1. BaLaGe2 (Cmcm): MACE-MPA-0 (machine-learned potential) Debye temperature from elastic constants 208.3 K
2. PdPt3Ge2 (Pmc21): DFT (PBEsol) Debye temperature from elastic constants 201.9 K
3. Mn2Fe2PdNi5 (Pmmm): SevenNet-l3i5 (machine-learned potential) Debye temperature from elastic constants 342.2 K
4. Li6Zn5Sn (Immm): DFT (PBEsol) Debye temperature from elastic constants 331.7 K
5. MgTl2SiTe4 (I-42m): DFT (PBEsol) Debye temperature from elastic constants 146.5 K
6. Zr3S (Cmcm): DFT (PBEsol) Debye temperature from elastic constants 364.8 K
7. Cr2MoCo5 (Cmmm): r2SCAN meta-GGA Debye temperature from elastic constants 567.2 K
8. LaY4P5 (Immm): DFT (PBEsol) Debye temperature from elastic constants 404.7 K
9. ScAgTiSe4 (Imma): PET-OMAD-S (machine-learned potential) Debye temperature from elastic constants 229.6 K
10. La10ZnAgPb6 (P-31m): SevenNet-0 (machine-learned potential) Debye temperature from elastic constants 112.7 K
11. MgBeSe2 (I-42d): DFT (PBEsol) Debye temperature from elastic constants 322.2 K
12. SbNO (Cc): r2SCAN meta-GGA Debye temperature from elastic constants 196.3 K
13. YbAgIn2 (Cmcm): PET-OMat-S (machine-learned potential) Debye temperature from elastic constants 192.5 K
14. Ta3W (P4/mmm): r2SCAN meta-GGA Debye temperature from elastic constants 267.4 K
15. TiNb2Cu (P4mm): DFT (PBEsol) Debye temperature from elastic constants 340.4 K
16. In3Au2Sb3P2 (C2/m): MACE-MPA-0 (machine-learned potential) Debye temperature from elastic constants 166.9 K